Calculated properties

Within r²SCAN-D4//PBE0-D3(BJ), the gas-phase reaction IrCp(CO)2 + NH3 → Ir(NH2)(CO)2 + CpH (remark: not checked against measurements; the saddle lies below the separated products; the barrier from the reactants' complex may be much higher) is found to have a Δ‡H (one step, 298 K, from separated reactants) of 94.2 kJ/mol.
Within PW6B95-D3(BJ)//ωB97X-D3(BJ), the gas-phase abstraction Ir(EtCp)(cod) + CH3 → Ir(cyclo[C(CH2CH2)CHCHCHCH])(cod) + CH4 (cod: 1,5-cyclooctadiene) (remark: the same calculation in ωB97M-V missed its lab check on activation energies) is found to have an enthalpy barrier at 298 K with respect to the free reactants on the doublet potential energy surface of 43.5 kJ/mol.
the gas-phase reaction Hf(CH3O)3Cp + Si(OH)2(OSiH3)2 → Hf(OSi(OH)(OSiH3)2)(CH3O)2Cp + CH3OH (second reactant: a molecular model of a geminal silanol; surface modeled: silica) was studied in PBE0-D3(BJ)//ωB97X-D3(BJ) (remark: not checked against measurements; the saddle lies below the separated products), where its enthalpy of the singlet transition state relative to the separated reactants at 298 K equals -48.5 kJ/mol.
the gas-phase reaction ZrBr4 + HF → ZrFBr3 + HBr was studied in r²SCAN-D4//PBE0-D3(BJ) (remark: not checked against measurements; the barrier from the reactants' complex may be much higher), where its Δ‡H (one step, 298 K, from separated reactants) equals -9.0 kJ/mol.
Within ωB97M-V//PBE0-D3(BJ), the gas-phase reaction Sn(iPr)Cl3 → SnHCl3 + propene (remark: not checked against measurements) is found to have a one-step enthalpic barrier at 298 K of 315.2 kJ/mol, a single-step barrier height in Gibbs free energy at 298 K and 1 bar of 316 kJ/mol, a single-step barrier height in Gibbs free energy at 500 K and 1 bar of 316 kJ/mol and a single-step barrier height in Gibbs free energy at 700 K and 1 bar of 316 kJ/mol.
gas-phase ligand exchange between SiF4 and Al(CH3)3 to form SiF3CH3 and Al(CH3)2F was studied in PBE0-D3(BJ)//ωB97X-D3(BJ) (remark: not checked against measurements), where its enthalpy of the singlet transition state relative to the separated reactants at 298 K equals 23.2 kJ/mol.
Within PBE0-D3(BJ)//ωB97X-D3(BJ), the protolytic elimination of HCl from BCl3 + HCOOH to form BCl2OCHO in the gas phase (remark: the same calculation in ωB97M-V missed its lab check on activation energies; the saddle lies below the separated products) is found to have an enthalpy of the singlet transition state relative to the separated reactants at 298 K of -14.9 kJ/mol.
Within ωB97M-V//ωB97X-D3(BJ), RhCl(CO)2 + Si2H6 → Rh(SiH3)(CO)2 + SiH3Cl (silylation, gas phase) (remark: not checked against measurements; the saddle lies below the separated products) is found to have an enthalpy of the singlet transition state relative to the separated reactants at 298 K of -97.4 kJ/mol.
Within PBE0-D3(BJ), the gas-phase reaction TeH(iBu) → Te + isobutane (remark: not checked against measurements; the products need a change of spin) is found to have a one-step enthalpic barrier at 298 K of 155.7 kJ/mol and a molar entropy of activation for one step at 298 K and 1 bar of -1 J/(mol K).
the gas-phase silylation SiHCl3 + SiH4 → SiH3SiHCl2 + HCl was studied in r²SCAN-D4//ωB97X-D3(BJ) (remark: not checked against measurements), where its enthalpy of the singlet transition state relative to the separated reactants at 298 K equals 227.1 kJ/mol.
vapor-phase SiF2 insertion into a bond of MoO2Cl2 producing MoO2(SiClF2)Cl was studied in PBE0-D3(BJ)//ωB97X-D3(BJ) (remark: the same calculation in ωB97M-V missed its lab check on activation energies; a lower saddle may exist), where its enthalpy of the singlet transition state relative to the separated reactants at 298 K equals -6.2 kJ/mol.
Within r²SCAN+rVV10//ωB97M-V, the gas-phase reaction CH3F → CHF + H2 (remark: the same calculation in ωB97M-V missed its lab check on main-group barriers) is found to have an enthalpy barrier at 298 K for one step of 394.6 kJ/mol.
the HfF3 + CH3F abstraction channel of the gas-phase HfF4 + CH3 reaction was studied in PBE0-D3(BJ)//ωB97X-D3(BJ) (remark: the same calculation in ωB97M-V missed its lab check on activation energies; strong spin-orbit coupling is left out), where its enthalpy barrier at 298 K with respect to the free reactants on the doublet potential energy surface equals 195.9 kJ/mol.
the gas-phase reaction GaMe2(NMe2) → GaHMe2 + MeN=CH2 was studied in r²SCAN-D4//PBE0-D3(BJ) (remark: not checked against measurements), where its one-step enthalpic barrier at 298 K equals 149.3 kJ/mol.
Within PBE0-D3(BJ), the gas-phase reaction Ru(MeCp)(dmpd) + H2 → Ru(MeCp)H + Hdmpd (dmpd: 2,4-dimethylpentadienyl) (remark: not checked against measurements; the saddle lies below the separated products; oxidative addition wasn't searched) is found to have a Δ‡H (one step, 298 K, from separated reactants) of 168.7 kJ/mol and a ΔS^‡ of the elementary step at 298 K and 1 bar, vs. separated reactants of -116 J/(mol K).
the gas-phase reaction Ti(C5Me5)H(OMe)2 → Ti(C5Me5)(OMe) + MeOH was studied in r²SCAN-D4//PBE0-D3(BJ) (remark: not checked against measurements; the saddle lies below the separated products; the program warned about an electronic state; the products need a change of spin), where its one-step enthalpic barrier at 298 K equals 230.6 kJ/mol.
Within PBE0-D3(BJ)//ωB97X-D3(BJ), the gas-phase protolysis Co(tmeda)Cl2 + HI → Co(tmeda)ClI + HCl (tmeda: tetramethylethylenediamine) (remark: the same calculation in ωB97M-V missed its lab check on activation energies) is found to have a ΔH_act at 298 K (quartet PES, separated reactants as zero) of -10.7 kJ/mol.
Within r²SCAN-D4//PBE0-D3(BJ), the gas-phase reaction SiH2Me2 + NH3 → SiHMe2(NH2) + H2 (remark: not checked against measurements; the barrier from the reactants' complex may be much higher) is found to have a Δ‡H (one step, 298 K, from separated reactants) of 152.3 kJ/mol.
Within ωB97M(2)//PBE0-D3(BJ), the gas-phase reaction Al(N(CH3)2)2(EtCp) → AlH(N(CH3)2)(EtCp) + CH3NCH2 (remark: the same calculation in ωB97M-V missed its lab check on main-group barriers) is found to have an enthalpy barrier at 298 K for one step of 182.2 kJ/mol.
Within PBE0-D3(BJ)//ωB97X-D3(BJ), the gas-phase addition MoOCl4 + H2 → MoH(OH)Cl4 (remark: not checked against measurements) is found to have an enthalpy of the singlet transition state relative to the separated reactants at 298 K of 202.2 kJ/mol.
Within ωB97M(2)//PBE0-D3(BJ), the gas-phase reaction WH6 + NH3 → WH5(NH2) + H2 (remark: not checked against measurements; the reactants first form a complex; the barrier from the reactants' complex may be much higher) is found to have a Δ‡H (one step, 298 K, from separated reactants) of -10.0 kJ/mol.
the gas-phase reaction InMe2(dmp) + H2O → InMe(OH)(dmp) + CH4 (dmp: 3-dimethylaminopropyl) was studied in ωB97M-V//PBE0-D3(BJ) (remark: not checked against measurements; the barrier from the reactants' complex may be much higher), where its Δ‡H (one step, 298 K, from separated reactants) equals 65.1 kJ/mol, its Δ‡G (one step, 298 K, 1 bar, from separated reactants) equals 110 kJ/mol, its Δ‡G (one step, 500 K, 1 bar, from separated reactants) equals 141 kJ/mol and its Δ‡G (one step, 700 K, 1 bar, from separated reactants) equals 172 kJ/mol.
Within PBE0-D3(BJ)//ωB97X-D3(BJ), the gas-phase silylation Ru(CH3)Cp(CO)2 + Si2H6 → Ru(SiH3)Cp(CO)2 + SiH3CH3 (remark: not checked against measurements; part of the path wasn't followed, so the barrier may be higher) is found to have an enthalpy of the singlet transition state relative to the separated reactants at 298 K of 134.5 kJ/mol.
gas-phase ligand exchange between SiCl4 and SiH2I2 to form SiCl3I and SiH2ClI was studied in PW6B95-D3(BJ)//ωB97X-D3(BJ) (remark: not checked against measurements), where its enthalpy of the singlet transition state relative to the separated reactants at 298 K equals 167.5 kJ/mol.